## H2* → 2 H* on Al-terminated Al3Ta(110) at 17.2 Al nm⁻² precoverage, lateral cell area: 1.4 nm²
rev-vdW-DF2 results
remark: this method missed its lab check on clean surfaces' barriers
Ea of the reverse step, with the products adsorbed apart as the reference: 1.07 eV
transition-state energy relative to the gas-phase reactant: 1.10 eV
TS energy shift, covered minus clean surface, gas-referenced: 0.16 eV

## a-Al2O3/a-InGaZnO4 stack, interstitial O (charge 0; 2.3 Å into the amorphous Al2O3 from the interface; nearest its centre are O at 0.0 Å, O at 1.5 Å and Al at 1.9 Å) in a stack
PBEsol on HSE06 geometries results
remark: atoms' shifts narrowly missed their lab check; one small model of the interface; includes a wider rearrangement of the stack; atoms move off their sites
initial-state shift in the 1s binding energy of one oxygen atom caused by the defect centered 1.5 Å away: 2.85 eV
initial-state shift in the 2p binding energy of one aluminum atom caused by the defect centered 1.9 Å away: 0.74 eV
initial-state shift in the 2p binding energy of one aluminum atom caused by the defect centered 2.0 Å away: 0.51 eV
initial-state shift in the 3d binding energy of one indium atom caused by the defect centered 2.6 Å away: 0.62 eV
defect-induced O 1s XPS binding energy shift in the initial-state approximation for the one atom of the lower-valued of 2 types located 2.7 Å from the center of the defect: 0.46 eV
change in O 1s binding energy on introducing the defect (initial-state model, single atom, higher in value of 2 kinds of site 2.7 Å from the defect centre): 0.53 eV

## a-InGaZnO (In:Ga:Zn = 3:1:1), Zn atom (neighbours O at 1.98, 2.02, 2.08, 2.14 and 2.17 Å; nearest metal In at 2.89 Å), pristine, quenched model 7
HSE06 ΔSCF on r2SCAN geometries results
remark: not checked against measurements; a learned potential made the glass
Zn 2p binding energy relative to the average for zinc in the defect-free film: -0.02 eV

## P-4m2 InAlP2 doped with 1.4×10²¹ cm⁻³ Sn (12.5% of the Al sites), ordered alloy, neutral dopants in a periodic supercell, undoped r2SCAN lattice parameters, without SOC
TASK on r2SCAN geometries results
remark: not checked against measurements; its carriers are neither clearly free nor bound
calculated center of gravity of the majority-spin in-gap impurity band relative to the valence-band maximum: 2.12 eV
calculated low-energy edge of the spin-majority impurity band (IB) in the forbidden gap, measured from the VB top: 1.89 eV
calculated height of the majority-spin in-gap dopant band top above the VB edge: 2.23 eV
fractional occupancy f of the majority-spin impurity band within the gap: 99 %
projection of the spin-up (majority) in-gap impurity band onto the Sn atom: 29 %
contribution from the neighbours of Sn to the impurity band in the band gap (majority spin): 49 %